Simulation summary

Task: estimate the ωB97M-V/SMD//B3LYP-D4 result for the 2nd TS of Ta-O scission in Ta$_2$O$_5$ wet etching (etchant HF, water solvent, cluster model TaO(OH)$_2$-OTaO(OH)$_2$) (1 further explicit water, etchant at 1 mol/L, a path on which the metal first binds the new group; at this point: Ta-O breaks).
Answer: Wiberg bond order between the central Ta and the leaving O 0.05, IAO charge on the central Ta atom 2.10 e and charge of the departing O atom in the intrinsic atomic orbital basis -0.80 e

Q: What does ωB97M-V/SMD//B3LYP-D4 give for the first transition state in the aqueous cleavage of the Ta-O bond of TaO(OH)2-OTaO(OH)2 (a cluster model of Ta2O5) by NH3 (3 further explicit waters, etchant at 1 mol/L, a path on which the metal first binds the new group; at this point: Ta-N forms and H transfer)?
A: The Wiberg bond order between the central Ta and the leaving O is 0.48, the IAO charge on the central Ta atom is 1.94 e, the charge of the departing O atom in the intrinsic atomic orbital basis is -0.79 e and the Wiberg index of the developing Ta···N bond is 0.07.